DFT results

Al₆Y₃InSc₂N₁₂ (space group P31m)
functional: GGA-PBE
volume: 13.6 Å³/atom

CuAu-ordered GaAlN₂
functional: PBEsol+D3(BJ)-ATM
volume: 10.8 Å³/atom

TiNbN2 (space group P-6m2)
functional: GGA-PBEsol
volume: 10.1 Å³/atom

TiZrCaBaO₆ (space group F4̄3m)
functional: rigid-ion Morse (force field)
volume: 13.2 Å³/atom